Computed values

According to hybrid DFT (HSE06), Y4P3Bi [Pm-3m] has an energy of formation of -1.54 eV per atom.
According to PET-OMAD-S (machine-learned potential), B1 Ga1 N2 [#160] has a shear modulus (Hill average) of 135.6 GPa, a Young's modulus (Hill average) of 342.8 GPa, an elastic constant C11 of 382.0 GPa, an elastic constant C12 of 175.4 GPa, an elastic constant C13 of 111.3 GPa and an elastic constant C33 of 644.7 GPa.
According to MS2, C3 Nb1 Si2 [#156] (at 9 GPa) has a density of states within about 0.4 eV of the Fermi level of 0.216 states/eV per atom.
According to N12-SX, Fe1 O6 Sr2 Ta1 [#123] ((001) in-plane biaxial strain of +1%) has a largest spin moment on one atom of 4.144 μB.
According to rev-vdW-DF2, Sc2CF2 [R-3m] has a bulk modulus of 58 GPa.
According to DFT (PBEsol), Al3 Ga1 In1 Sb5 [#8] has an energy of formation of -0.10 eV per atom.
At the DFT (PBEsol) level, Al7 Cu2 Pt5 [#65] shows a volume of 14.0 Å³ per atom.
At the DFT (r2SCAN) level, 2H-CuAlO2 [P63/mmc] (+0.8% uniaxial strain along [11-20]) shows a theoretical smallest direct gap of 2.863 eV.
According to DFT (PBEsol), LuGeSi [Cmcm] (on the lattice of YGeSi) has a bulk modulus of 64 GPa.
At the DFT (PBEsol) level, B1 C1 Hf6 Si2 [#12] shows a density of states within about 0.2 eV of the Fermi level of 0.547 states/eV per atom.
At the hybrid DFT (HSE06) level, Au5 Pt1 [#189] shows an energy of formation of 0.02 eV per atom.
According to hybrid DFT (HSE06), Al2 Li2 Se1 Te3 [#5] has a theoretical smallest direct gap of 3.168 eV.
According to hybrid DFT (HSE06), Mn4 Ta1 Ti3 [#69] (remark: doubtful: it includes the strain energy of another functional's geometry) has an energy relative to the Pmmm order of -3.332 meV/atom.
According to DFT (r2SCAN), Li1 Nb1 Te2 [#194] has an energy of formation of -0.78 eV per atom.
At the DFT (PBEsol) level, Co1 Ge2 Mn1 Y1 [#119] shows a lattice constant a of 3.912 Å, a lattice constant c of 10.32 Å, a density of 7.319 g/cm³ and a mean distance to the nearest neighbour of 2.493 Å.
At the PET-OMat-S (machine-learned potential) level, Ag2 Br6 Cs1 Rb1 [#123] (P4/mmm-ordered, unlike-pair fraction 67%) (remark: doubtful: the cells may differ in a second way, such as a distortion that only some of them made, so their differences needn't come from the stated change) shows a volume of 32.6 Å³ per atom.
According to hybrid DFT (HSE06), Ba2ZnP2 [Cmc21] has a theoretical smallest direct gap of 1.126 eV.
At the AM05 level, iron distannide [#70] (NM calculation) shows a density of states within about 0.4 eV of the Fermi level of 1.036 states/eV per atom.
At the DFT (r2SCAN) level, Hg1 Se3 Sn2 [#139] shows a reflectance at 589 nm of 54.95 %, a refractive index at 589 nm of 3.685, an extinction coefficient at 589 nm of 3.282, a refractive index at 193 nm of 1.085 and an extinction coefficient at 193 nm of 1.576.
At the DFT (r2SCAN) level, Ga1 In3 Sb4 [#121] (+1% axial strain in the [110] direction) shows a lattice constant a of 6.486 Å, a lattice constant c of 25.64 Å, a density of 5.550 g/cm³, a mean distance to the nearest neighbour of 2.741 Å, a shortest distance from Sb to its first shell of neighbours of 2.682 Å and a longest distance from Sb to its first shell of neighbours of 2.851 Å.
According to DFT (r2SCAN), a two-dimensional crystal of B2 N1 Sb1 has an ionization potential of 4.70 eV.
At the hybrid DFT (HSE06) level, Ir8Li3CuGe4 [I4/mmm] shows a theoretical band gap of 0.00 eV.
At the BEEF-vdW level, trirutile zinc tantalate (remark: doubtful) shows a mean electron mass of 1.38 electron masses.
At the DFT (r2SCAN) level, Cu2 Ge1 V1 [#139] (+2% [110] uniaxial strain, lateral dimensions fixed) shows a theoretical band gap of 0.00 eV.